First-principles data

Crystal & Symmetry & Case & Theory & Remark & Result \\
\hline
hexagonal Mg$_3$Y$_3$PtPd$_2$ & No. 189 & - & r2SCAN & - & cell parameter a 7.364 angstrom; lattice parameter c 4.130 angstrom; ρ 6.400 g cm⁻³; mean nearest-neighbor separation 2.847 angstrom; minimum distance between any two atoms 2.732 angstrom \\
(001)-oriented orthorhombic SrBiAs surface & No. 63 & 6.5 Å thick film & HSE12 & doubtful: it includes the strain energy of another functional's geometry & surface energy 0.57 J/m² \\
(11$\bar{2}$0)-oriented rhombohedral Mg$_3$TiRh$_4$ surface & No. 166 & 6.5 Å thick film & r2SCAN & - & density of states within about 0.2 eV of the Fermi energy 0.488 states/eV per atom \\
W2SeTe3 & P21/m & sheet, 1 layer & revTPSS & doubtful: it includes the strain energy of another functional's geometry & heat of formation -0.20 eV atom⁻¹ \\
(100)-oriented tetragonal ScNi$_2$B$_2$C surface & No. 139 & 10.0 Å thick film & r²SCAN+rVV10 & - & density of states within about 0.2 eV of the Fermi energy 0.475 states/eV per atom \\
Zr2ZnIn & - & (100) film, about 11 Å thick ({110} on the underlying tetragonal axes), with Sn for the outermost In & HSE03 & - & density of states within about 0.2 eV of the Fermi energy 0.674 states/eV per atom \\
(11$\bar{2}$0)-oriented trigonal Hg$_2$Zn$_2$SeTe$_3$ surface & No. 156 & 6.6 Å thick film & HSE06 & - & calculated direct gap E$_g$,dir 2.143 eV \\
(010)-oriented monoclinic Cd$_4$HgTe$_5$ surface & No. 8 & 9.2 Å thick film & WC & - & IP 5.23 eV \\
Zr2Ti4CrN7 & I4/mmm & Mn substituting for Ti (site 1 of 2), 25% Mn & r2SCAN & not the ground state & cell parameter a 3.085 angstrom; lattice parameter c 30.55 angstrom; average distance from the dopant site to its 6 nearest neighbors 2.209 angstrom; relative change in volume per atom 0.665 % \\
(010)-oriented monoclinic Hf$_2$Se$_3$ surface & No. 15 & 16.7 Å thick film & PBEsol & - & surface energy 0.72 J/m² \\
(001)-oriented orthorhombic WMo$_2$Si$_6$ surface & No. 69 & 13.6 Å thick film & rev-vdW-DF2 & - & density of states within about 0.2 eV of the Fermi energy 0.359 states/eV per atom \\
(100)-oriented tetragonal La$_2$Pd$_2$Sn surface & No. 127 & 7.8 Å thick film & HSE06 & - & work function φ 2.55 eV \\